amorphous SiO<sub>2</sub> surface with an OH density of 4.1 nm⁻², reaction O-H* + Hf(OtBu)4 → O-Hf(OtBu)3* + tBuOH (Hf(OtBu)4 = tetrakis(tert-butoxo)hafnium) at a full inhibitor layer of acetic acid (bound by AcOH + OH* → C2H3O2* + H2O; 3.4 per nm²), surface cell area 1.45 nm²; rev-vdW-DF2//r2SCAN+rVV10 (remark: not checked against measurements; one patch of a glass that a learned potential made; the separated products may be too high; the slab has a lower form); reaction energy including product desorption, relative to the separated reactants -0.41 eV
loss of one O atom from adsorbed OCHNCHC(O)O to the Cu(111) surface, leaving OCHNCHCO* and O*; optB88-vdW//rev-vdW-DF2 (remark: not checked against measurements); energy of reaction with all species adsorbed separately 0.69 eV
loss of one H atom from adsorbed SiHBr<sub>3</sub> to the Mo(110) surface, leaving SiBr<sub>3</sub>* and H*; RPBE//rev-vdW-DF2 (remark: not checked against measurements); energy of reaction with all species adsorbed separately -1.12 eV
CHNH(a) → CH(a) + NH(a) on the ruthenium (0001) surface; optB88-vdW//rev-vdW-DF2 (remark: not checked against measurements); energy of reaction with all species adsorbed separately -0.96 eV
the reaction SiCl2* → SiCl* + Cl* on Si-terminated C54-TiSi2(111); RPBE//rev-vdW-DF2 (remark: not checked against measurements); energy of reaction with all species adsorbed separately 0.22 eV
W(110) with 3.5 F/nm² on the terrace, etch step *WF + *F → WF2(g) (the W is an adatom, and takes F from the terrace), 1.13 nm² supercell; RPBE//r2SCAN+rVV10 (remark: not checked against measurements); reaction energy to the adsorbed products, before desorption -0.13 eV; energy of reaction forming the adsorbed product, lowest-energy structure found -0.29 eV
reaction Ir(Me-amd)* → Ir(CH3NC(CH3)NCH2)* + H* on Ir(111), Me-amd: N,N'-dimethylacetamidinate; rev-vdW-DF2 (remark: this method puts whole depositions too far uphill); energy of reaction with all species adsorbed separately -0.21 eV
CC(O)CHC(C)O(a) → CHC(C)O(a) + CCO(a) on the rhodium (211) surface; rev-vdW-DF2 (remark: not checked against measurements); energy of reaction with all species adsorbed separately 0.15 eV
AlH(Me-amd)* → AlH* + Me-amd* on NiAl(110) (Al/Ni termination), Me-amd: N,N'-dimethylacetamidinate; RPBE//rev-vdW-DF2 (remark: this method puts whole depositions too far uphill); energy of reaction with all species adsorbed separately 1.10 eV